Calculated properties

Hf2CAl in R3m / MACE-MPA-0 (machine-learned potential) / mean atomic volume 17 Å^3/atom